DFT results

Formula  Space group  System  Method  Remark  Result
otherwise unpassivated Si(001)-2×1 surface  -  band of the scissor of SiH2 bonded to Ge and Si (one mode per cell) at the reacting site before the step SiH2* → SiH* + H* (bridging neighbouring atoms of two dimers in one row (Si and Ge)), cell area 2.4 nm²  r²SCAN+rVV10  not checked against measurements; this method's intensities are noisy on Si and Ge, and weak ones by twofold or more  IR intensity per cell from the dynamic dipole normal to the surface 37 km/mol
Σ5 (110)/(7-10)[001] asymmetric tilt grain boundary in bcc Mo  -  -  r²SCAN  -  radius of the largest sphere that contains no nucleus 2.14 Å
clean ruthenium (0001) surface  -  reaction Hacac → C5H7O2* + H* (by C-H scission; Hacac = acetylacetone (enol)), 1.01 nm² supercell  rev-vdW-DF2//r²SCAN+rVV10  r2SCAN+rVV10 missed its lab check on barriers  activation energy from the adsorbed state 0.03 eV; TS energy relative to separated reactants -1.64 eV
Rh(CO)2 adsorbed on RhSi(011) (MnP type, b < a < c setting) with Si termination  -  -  RPBE//rev-vdW-DF2  the same calculation in rev-vdW-DF2 missed its lab check  formation energy referenced to solid Rh and gas-phase CH4, H2O and H2 2.80 eV
amorphous InGaZnO4 generated with a cooling rate of 3 K/ps  -  In atom (neighbours O at 2.14, 2.15, 2.18, 2.22, 2.31 and 2.52 Å; nearest metal Zn at 3.03 Å; 2.76 Å from the defect) at interstitial H (charge 0; as H on metal; nearest metals In at 2.0 Å, Ga at 2.1 Å, Ga at 2.7 Å, Ga at 2.7 Å and In at 2.8 Å)  HSE06 on r²SCAN geometries  a learned potential made the glass; the structure isn't a minimum in HSE06; this form is never the stable one in HSE06  local s spin magnetization inside the PAW sphere -0.002 electrons; p component of the local spin magnetization in the PAW sphere -0.002 electrons; d-projected spin population within the atomic PAW sphere 0.000 electrons
monoclinic hafnium(IV) oxide (HfO2)  P21/c  tensile loading ∥ [100], lateral and shear stresses relaxed, baddeleyite structure, a < b < c, monoclinic angle β = 100°  HSE06 on r²SCAN geometries  on a coarse k-mesh that may miss the band edges  band-gap energy at the highest point of the r2SCAN stress–strain curve 5.00 eV
clean platinum (111) surface  -  reaction Hf(MeCp)2Me2 → C14H19Hf* + H* (by C-H scission; Hf(MeCp)2Me2 = dimethylbis(methylcyclopentadienyl)hafnium), 1.07 nm² slab cell, gas phase at 10 Pa  transition-state theory on rev-vdW-DF2//r²SCAN+rVV10  this method missed its lab check on sticking probabilities; a lower path may exist; a lower, reacted state exists; its electronic state is in doubt; with estimated vibrations  decadic logarithm of the rate coefficient in s⁻¹ for reaction out of the adsorbed state at 250 °C 10.1
the gas-phase dissociative electron attachment e⁻ + WF3Cl3 → WF2Cl3⁻ + F  -  -  ωB97M-V//ωB97X-D3(BJ)  not checked against measurements  minimum energy thermochemically required for the reaction at 0 K 0.73 eV